PtOF2 (space group Pnnm, orthorhombic) | r2SCAN+rVV10 | net magnetic moment μ 0.00 Bohr magnetons per atom
Tl2WSe4 (space group C2, monoclinic) | DFT-r2SCAN | E_form -0.44 eV atom⁻¹
TiMnGe2 (space group Pbam) | DFT-r2SCAN | volume 14.8 Å3/atom
Ti3Mn4Al (space group Im-3m, cubic) | DFT-PBEsol | largest site-resolved magnetic moment 1.31 μ_B | volume magnetization μ_0M 0.47 T | absolute spin polarisation at the Fermi level 55 % | ferromagnetic stabilization energy relative to the lowest competing magnetic order 76 meV per magnetic atom
Ti3Ni4Bi4 (space group I-42m, tetragonal) | DFT-HSE06 | theoretical min. direct gap 1.14 eV | bandgap calculated with spin–orbit coupling (SOC) 0.57 eV
Li7Nb2O9 (space group P-1) | DFT-r2SCAN | incompressibility 96 GPa
U4Co3Ni (space group P-4m2, tetragonal), (112)-oriented surface | DFT-r2SCAN | surface energy γ 1.99 J/m2
FeSn2Ge (space group Cmcm, orthorhombic) | DFT-r2SCAN (remark: the magnetic order is undecided) | net magnetic moment μ 0.64 Bohr magnetons per atom
CrZrSe3F (space group P2_1/m, monoclinic) | r2SCAN+rVV10 (remark: the magnetic order is undecided) | net magnetic moment μ 0.50 Bohr magnetons per atom
Au2CSe (space group P1, triclinic) | r2SCAN+rVV10 | E_form 0.01 eV atom⁻¹
LaCoC (space group P2_1/c, monoclinic) | DFT-r2SCAN | E_form -0.20 eV atom⁻¹
Ga3VO6 (space group Pna2_1, orthorhombic) | r2SCAN+U | net magnetic moment μ 0.00 Bohr magnetons per atom
GeReSi17N30H11 (space group P1, triclinic) | DFT-r2SCAN | E_form -0.88 eV atom⁻¹
InBi (space group F-43m), pair: Bi In | a learned potential | minimum MLIP antisite pair formation energy (cells relaxed with the MLIP, not with DFT) 1.00 eV | ΔE of the lowest-energy other atomic arrangement vs. the reference crystal by machine-learning force field (minimal cells, or any cell if clearly more stable than the reference, MLFF-relaxed and not DFT-relaxed) 72 meV per atom
V5GaSb2 (space group I4/mcm) | DFT-r2SCAN | theoretical min. direct gap 0.25 eV | bandgap calculated with spin–orbit coupling (SOC) 0.16 eV
Ba3(BO3)Br3 (space group P-1, triclinic) | r2SCAN+rVV10 | shear modulus G 13 GPa | elastic modulus 35 GPa